| crystal | space group | case | method | remark | result |
|---|---|---|---|---|---|
| zinc-blende BeO | - | for T = 600 K | r2SCAN meta-GGA | - | 50% quantile of the κ<sub>L</sub>-weighted phonon frequency distribution for a 100 nm grain size 429 cm^-1; 90% quantile of the κ<sub>L</sub>-weighted phonon frequency distribution for a 100 nm grain size 596 cm^-1 |
| Sr(NO3)2 | Fdd2 | - | r2SCAN meta-GGA | - | powder SHG coefficient 0.54 pm/V; maximum SHG coefficient d for parallel pump and harmonic polarizations 0.76 pm/V; Miller δ 0.174 pm/V |
| CaMn3O(PO4)3 | P21/m | at 600 K | r²SCAN+U | - | ω at 50% κ<sub>ph</sub> accumulation 78 cm^-1; ω at 90% κ<sub>ph</sub> accumulation 404 cm^-1 |
| trigonal GeNiO<sub>6</sub>Pt | #163 | - | r²SCAN+U | - | arithmetic mean of the phonon frequencies 390 cm^-1; Debye temperature from the first moment of the phonon density of states 749 K; largest gap in the vibrational density of states (VDOS) 61 cm^-1; zero-point energy correction 72.6 meV per atom; constant-volume specific heat capacity at 298 K 0.389 kJ/(kg K) |
| NaAu(SO4)2 | P21/c | - | r2SCAN meta-GGA | - | √⟨u_a²⟩ of S at 298 K 0.104 Å; b-axis RMS displacement of S at 298 K 0.131 Å; root-mean-square displacement of sulfur along the c axis at 298 K 0.127 Å; √⟨u_a²⟩ of O at 298 K 0.135 Å; b-axis RMS displacement of O at 298 K 0.153 Å; root-mean-square displacement of oxygen along the c axis at 298 K 0.153 Å |
| monoclinic O<sub>7</sub>Sr<sub>2</sub>Ta<sub>2</sub> | #12 | - | r2SCAN meta-GGA | - | high-frequency relative permittivity 3.09; ionic dielectric constant 6.57; refractive index 1.76; n<sub>max</sub> − n<sub>min</sub> 0.078; reflectance in the transparent region below the gap 0.075; electronic polarisability 19.2 Å³ per formula unit |
| rhombohedral In<sub>2</sub>MgO<sub>6</sub>Sn | #146 | - | r2SCAN meta-GGA | - | per-axis rms displacement of Mg atoms from equilibrium at 0 K 0.050 Å; per-axis rms displacement of In atoms from equilibrium at 0 K 0.032 Å; per-axis rms displacement of Sn atoms from equilibrium at 0 K 0.030 Å; per-axis rms displacement of O atoms from equilibrium at 0 K 0.053 Å |
| trigonal MoSSe | #164 | for T = 600 K | r²SCAN+rVV10 | - | phononic part of the thermal conductivity for heat flow along the crystallographic a axis 32 W/mK; phonon thermal conductivity along b 32 W/mK; lattice part of the thermal conductivity along c 1.3 W/mK |
| cubic As<sub>4</sub>Si<sub>3</sub> | #215 | - | r2SCAN meta-GGA | without LO-TO splitting | ω<sub>max</sub>(Γ) 432 cm^-1 |
| orthorhombic Al<sub>2</sub>Ca<sub>2</sub>O<sub>5</sub> | #69 | - | r2SCAN meta-GGA | without LO-TO splitting | ω<sub>max</sub>(Γ) 826 cm^-1 |
| orthorhombic LaPS | #62 | - | HSE06+SOC | - | intrinsic carrier concentration n<sub>i</sub> at T = 600 K 6.5e+16 per cm³; intrinsic carrier concentration n<sub>i</sub> at T = 900 K 1.2e+18 per cm³ |
| orthorhombic BiInTe | #62 | for T = 300 K | r²SCAN+rVV10 | - | force from third-order IFCs as % of that from second-order IFCs at classical thermal displacements 20; four-phonon share of heat-carrying phonon scattering in per cent 11; tunnelling contribution as a percentage of thermal conductivity 2 |